First-principles data

Compound	System	Method	Remark	Result
wurtzite AlN with Li on 4.17% of the cation sites and Ti on 8.33% of the cation sites	stress-free, one quasi-random Al42Ti4Li2N48 cell, single domain	r2SCAN meta-GGA	the same calculation in r2SCAN+rVV10 missed its lab check	piezoelectric coefficient d33 6.6 pm/V; piezoelectric coefficient d31 -2.6 pm/V; piezoelectric coefficient d15 -2.2 pm/V; d33,f with in-plane substrate clamping, along c 4.87 pm/V
Li-Zr co-doped wurtzite GaN with 2.08% Li and 4.17% Zr on the cation sites	no applied stress, one SQS realization with cell contents Ga45Zr2LiN48, uniformly poled (one domain)	DFT-LDA	the same calculation in r2SCAN+rVV10 missed its lab check	piezoelectric coefficient d33 3.8 pm/V; piezoelectric coefficient d31 -1.9 pm/V; piezoelectric coefficient d15 -3.6 pm/V; d33,f with in-plane substrate clamping, along c 2.74 pm/V
polar orthorhombic (Pca21) ZrO2 with Y on 6.25% of the cation sites and Ta on 6.25% of the cation sites	stress-free, one quasi-random Zr28Y2Ta2O64 cell, single domain, axis 1 the long one and 3 along the polarization as counted from fluorite	DFT (PBEsol)	not checked against measurements	piezoelectric coefficient d33 -2.6 pm/V; piezoelectric coefficient d31 -2.6 pm/V; piezoelectric coefficient d32 -2.8 pm/V; piezoelectric coefficient d15 -3.0 pm/V; piezoelectric coefficient d24 10.0 pm/V; d33,f with in-plane substrate clamping, along c -4.43 pm/V
polar orthorhombic (Pca21) Hf0.5Zr0.5O2 with In on 3.12% of the cation sites and Ta on 3.12% of the cation sites	stress-free, one quasi-random Hf15Zr15InTaO64 cell, single domain, axis 1 the long one and 3 along the polarization as counted from fluorite	r²SCAN+rVV10	not checked against measurements	piezoelectric coefficient d33 -2.3 pm/V; piezoelectric coefficient d31 -3.1 pm/V; piezoelectric coefficient d32 -2.2 pm/V; piezoelectric coefficient d15 -2.8 pm/V; piezoelectric coefficient d24 7.3 pm/V; d33,f with in-plane substrate clamping, along c -3.97 pm/V
polar orthorhombic HfO2 (space group Pca2_1) with compensating V_O on 3.12% of O sites and Al on 12.5% of cation sites, the dopants filling adjacent cation planes normal to the b axis in turn	zero external stress, Hf28Al4O62 periodic cell, one domain, index 1 for the long axis and 3 for the polar axis, pointing along P relative to fluorite	HSE06 hybrid DFT	not checked against measurements	piezoelectric coefficient d33 -3.2 pm/V; piezoelectric coefficient d31 -4.3 pm/V; piezoelectric coefficient d32 -0.7 pm/V; piezoelectric coefficient d15 -11.5 pm/V; piezoelectric coefficient d24 4.4 pm/V; d33,f with in-plane substrate clamping, along c -4.49 pm/V
cation-deficient wurtzite ZnO with 4.17% of cation sites vacant to compensate Y on 8.33% of cation sites	no applied stress, one SQS realization with cell contents Zn42Y4O48, uniformly poled (one domain)	r2SCAN meta-GGA	the same calculation in r2SCAN+rVV10 missed its lab check; uncertain, as one strain is very soft; functionals disagree widely	piezoelectric coefficient d33 12.5 pm/V
vacancy-compensated B-doped Pca2₁ Hf0.5Zr0.5O2, B on 12.5% of cation sites and vacancies on 3.12% of O sites	σ = 0, Hf14Zr14B4O62 SQS (one configuration), monodomain, direction 1 = longest axis, direction 3 = +P defined from the fluorite structure	r²SCAN+rVV10	not checked against measurements	piezoelectric coefficient d33 -1.7 pm/V; piezoelectric coefficient d31 -2.9 pm/V; piezoelectric coefficient d32 -0.8 pm/V; piezoelectric coefficient d15 -2.7 pm/V; piezoelectric coefficient d24 5.2 pm/V; d33,f with in-plane substrate clamping, along c -2.81 pm/V
Be-Zr co-doped wurtzite AlN with 4.17% Be and 4.17% Zr on the cation sites	no applied stress, one SQS realization with cell contents Al44Be2Zr2N48, uniformly poled (one domain)	HSE06 hybrid DFT	the same calculation in r2SCAN+rVV10 missed its lab check	piezoelectric coefficient d33 6.6 pm/V; piezoelectric coefficient d31 -2.6 pm/V; piezoelectric coefficient d15 -2.6 pm/V; d33,f with in-plane substrate clamping, along c 4.85 pm/V
wurtzite Al0.75Sc0.25N alloyed with Ga at 33.3% of the cation sites	no applied stress, one SQS realization with cell contents Al20Ga16Sc12N48, uniformly poled (one domain)	HSE06 hybrid DFT	the same calculation in r2SCAN+rVV10 missed its lab check	piezoelectric coefficient d33 10.7 pm/V; piezoelectric coefficient d31 -4.2 pm/V; piezoelectric coefficient d15 -2.8 pm/V; d33,f with in-plane substrate clamping, along c 6.84 pm/V
cation-deficient wurtzite AlN with 4.17% of cation sites vacant to compensate Si on 12.5% of cation sites	no applied stress, one SQS realization with cell contents Al40Si6N48, uniformly poled (one domain)	r²SCAN+rVV10	this method missed its lab check	piezoelectric coefficient d33 5.3 pm/V; piezoelectric coefficient d31 -2.1 pm/V; piezoelectric coefficient d15 -2.7 pm/V; d33,f with in-plane substrate clamping, along c 4.14 pm/V
wurtzite AlN with O on 6.25% of the anion sites and compensating vacancies on 2.08% of the cation sites	stress-free, Al47N45O3 cell, single domain	r2SCAN meta-GGA	the same calculation in r2SCAN+rVV10 missed its lab check	piezoelectric coefficient d33 5.2 pm/V; piezoelectric coefficient d31 -2.2 pm/V; piezoelectric coefficient d15 -2.6 pm/V; d33,f with in-plane substrate clamping, along c 3.92 pm/V
polar orthorhombic (Pca21) Hf0.5Zr0.5O2 with La on 6.25% of the cation sites, Ce on 3.12% of the cation sites and compensating vacancies on 1.56% of the O sites	stress-free, one quasi-random Zr15Hf14La2CeO63 cell, single domain, axis 1 the long one and 3 along the polarization as counted from fluorite	r2SCAN meta-GGA	not checked against measurements	piezoelectric coefficient d33 -2.1 pm/V; piezoelectric coefficient d31 -3.1 pm/V; piezoelectric coefficient d32 -2.4 pm/V; piezoelectric coefficient d15 -3.9 pm/V; piezoelectric coefficient d24 7.8 pm/V; d33,f with in-plane substrate clamping, along c -3.85 pm/V